Computed values

Calculations on Fe impurity in zirconium (P6_3/mmc, #194) with PBEsol on r2SCAN geometries (remark: the same calculation in r2SCAN missed its lab check) yield an equilibrium activation energy of diffusion as an interstitial, from its most stable site of 0.36 eV. Calculations on dissolved Au in NbSi2 (P6222) (rich limits set by the pure elements or spontaneous vacancies, ignoring other compounds) with RPBE on r2SCAN geometries (remark: not checked against measurements) yield an equilibrium activation energy of diffusion as an interstitial, from its most stable site (Nb-rich) of 4.16 eV and an equilibrium activation energy of diffusion as an interstitial, from its most stable site (Si-rich) of 3.37 eV. With DFT-r2SCAN, we obtain for Si impurity in hafnium carbide (Fm-3m, #225) (chemical potentials bounded by the elemental phases or spontaneous vacancy formation, competing compounds not considered) (remark: not checked against measurements) an equilibrium activation energy of diffusion as an interstitial, from its most stable site (Hf-rich) of 6.15 eV and an equilibrium activation energy of diffusion as an interstitial, from its most stable site (C-rich) of 4.70 eV. With DFT-r2SCAN, we obtain for Ga impurity in tantalum nitride (P-62m, #189) (chemical potentials bounded by the elemental phases or spontaneous vacancy formation, competing compounds not considered) (remark: not checked against measurements; may not be converged with the cell's size; this route is in doubt) an equilibrium activation energy of diffusion as an interstitial, from its most stable site (Ta-rich) of 7.81 eV and an equilibrium activation energy of diffusion as an interstitial, from its most stable site (N-rich) of 10.51 eV. With optB86b-vdW on r2SCAN geometries, we obtain for Be impurity in cobalt disilicide (Fm-3m, #225) (chemical potentials bounded by the elemental phases or spontaneous vacancy formation, competing compounds not considered) (remark: not checked against measurements) an equilibrium activation energy of diffusion as an interstitial, from its most stable site (Co-rich) of 2.61 eV and an equilibrium activation energy of diffusion as an interstitial, from its most stable site (Si-rich) of 2.81 eV. Calculations on Mn impurity in diniobium nitride (P-31m, #162) (chemical potentials bounded by the elemental phases or spontaneous vacancy formation, competing compounds not considered) with PBEsol on r2SCAN geometries (remark: not checked against measurements) yield an equilibrium activation energy of diffusion as an interstitial, from its most stable site (Nb-rich) of 3.44 eV and an equilibrium activation energy of diffusion as an interstitial, from its most stable site (N-rich) of 5.05 eV. With PBEsol on r2SCAN geometries, we obtain for Mo impurity in trinickel silicide (Pm-3m, #221) (chemical potentials bounded by the elemental phases or spontaneous vacancy formation, competing compounds not considered) (remark: not checked against measurements) an equilibrium activation energy of diffusion as an interstitial, from its most stable site (Ni-rich) of 6.53 eV and an equilibrium activation energy of diffusion as an interstitial, from its most stable site (Si-rich) of 5.48 eV. Calculations on Cr impurity in Nb4N3 (I4/mmm, #139) (chemical potentials bounded by the elemental phases or spontaneous vacancy formation, competing compounds not considered) with PBEsol on r2SCAN geometries (remark: not checked against measurements) yield an equilibrium activation energy of diffusion as an interstitial, from its most stable site (Nb-rich) of 5.98 eV and an equilibrium activation energy of diffusion as an interstitial, from its most stable site (N-rich) of 8.02 eV.